Cr4GaAlC2(10-11) slab [#187] by r2SCAN meta-GGA => surface energy per unit area 2.0 J m-2
Ba2AuScO4 [#123] by r2SCAN meta-GGA => elongation of the Wulff shape 1.35, degree of flatness of the equilibrium particle shape 1, Wulff area fraction of the main facet family 55 %, area-weighted mean surface energy from the Wulff construction 0.92 J m-2, E_f of a 5 nm nanoparticle -2.632 eV atom⁻¹, sphericity of the Wulff shape 0.92
Sr3Ge2B6O16 [P-1] by r²SCAN+U, at the ground state's structure => estimated energy separation from the Ce³⁺ 5d state to the conduction band minimum 1.30 eV
ordered inverse spinel magnesium gallate [#91], neutral missing oxygen atom by r2SCAN meta-GGA => net moment change per monovacancy (ΔM_vac) 0.00 μB
BeZnSi2P4 [#82] by DD-RSH-CAM => calculated band gap energy Eg from DD-RSH-CAM 2.01 eV
Sr3AlO4F(101) slab [#140] by r2SCAN meta-GGA => E_vac − E_VBM 5.0 eV
Co3CdN [#221] by r2SCAN meta-GGA => crystallographic density Dx 9.02 g/cc, formation energy ΔEcp relative to the most competing phases 77 meV atom⁻¹, atomization energy per atom 3.93 eV atom⁻¹, DOS(EF) 0.55 per eV per atom
Sr2IrO5 [#62] by HSE06 hybrid DFT => calculated minimum direct energy gap 1.98 eV
P [C2/m], (22-1) surface by r²SCAN+rVV10 => surface energy per unit area 0.1 J m-2
strontium tellurate (SrTeO4) [#60] by r2SCAN meta-GGA => net spin moment 0.0 μB/atom
PrMnO4 [#14] by r²SCAN+rVV10 => V/N 13 Å3/atom
Ba2NbN3 [#15] by r²SCAN+rVV10 => V/N 20 Å3/atom
TiTaSi [#70] by r2SCAN meta-GGA => rigidity modulus 127 GPa, Young's modulus 311 GPa
CoBeGe2P4 [#82] by r2SCAN meta-GGA => V/N 18 Å3/atom
Zr12Cu12O4S [R3m], no spin by r2SCAN meta-GGA => V/N 15 Å3/atom
Al2GeSe(110) slab [#122] by r2SCAN meta-GGA => E_vac − E_VBM 5.2 eV
HfVGe [I4/mmm], (001) surface by r2SCAN meta-GGA => E_vac − EF 3.1 eV
AsTe [Fm-3m] by r²SCAN+rVV10 => lowest energy change on exchanging the positions of two dissimilar atoms 0.15 eV
Cu2GeSe2S [#36] by HSE06 hybrid DFT => calculated minimum direct energy gap 1.02 eV
Na3Sr4Al5 [#194] by r²SCAN+rVV10 => crystallographic density Dx 2.69 g/cc, formation energy ΔEcp relative to the most competing phases 83 meV atom⁻¹, atomization energy per atom 2.62 eV atom⁻¹, DOS(EF) 0.49 per eV per atom
silver zinc tin sulfide (Ag2ZnSnS4) [#121] by DD-RSH-CAM with spin-orbit coupling => calculated bandgap energy 1.8 eV
fergusonite lutetium niobate [#15] by HSE06 hybrid DFT (remark: without LO-TO splitting) => highest-frequency Γ mode without LO–TO splitting 832 cm-1
Sc16Zr48B [#139], without spin polarization by r2SCAN meta-GGA => formation enthalpy 0.1 eV atom⁻¹
AgZnGaTe3 [#8] by the study of doping limits (r²SCAN+rVV10, against HSE06's band edges) => n-type dopability limit below the conduction-band minimum (CBM) 0.44 eV, p-type doping limit relative to the valence band maximum -0.18 eV
HfSi2O6 [#72] by r2SCAN meta-GGA => incompressibility 24 GPa
Zn5TeSe4 [I-4m2] by r²SCAN+rVV10 => V/N 24 Å3/atom
Tb2Ir2Cu(101) slab [#71] by r2SCAN meta-GGA => E_vac − EF 3.0 eV
Sr3Cu4Ge4 [Immm], (013) surface by r2SCAN meta-GGA => E_vac − EF 3.0 eV
MgSn2O5 [#63] by an optimally tuned hybrid (PBE-based, with a spin-orbit correction) => calculated difference between the minimum direct gap and the fundamental gap with the optimally tuned hybrid functional 0.17 eV
CaTi2SnO6 [Amm2] by DFT (PBEsol) => rigidity modulus 49 GPa, Young's modulus 125 GPa
Sr7Sn3O2(010) slab [#65] by r2SCAN meta-GGA (remark: on (010), N next to Sr, H to Sn and Sr) => NH3 dissociation barrier relative to the adsorbed molecule at the r2SCAN level 1.35 eV, Ea(NH3(g) dissociative adsorption, r2SCAN) 0.64 eV, r2SCAN TS energy for NH3 dissociation relative to the gas-phase molecule and clean surface 0.638 eV
CoHg8As7P8 [#1] by r²SCAN+rVV10 => incompressibility 34 GPa